Crystal & Symmetry & System & Theory & Result \\
\hline
MgTiCuPt & F-43m & - & DFT (PBEsol) & VRH Poisson's ratio 0.340; polycrystalline P-wave velocity 4.788 km s⁻¹; isotropic aggregate V$_S$ 2.355 km s⁻¹; θ$_D$^el 320.7 K \\
half-Heusler TiPtGe & F-43m, No. 216 & -0.75% axial strain in the [110] direction & DFT (PBEsol) & total energy per atom referenced to zero strain 0.541 meV atom⁻¹; uniaxial tensile stress (negative in compression) -1.325 GPa \\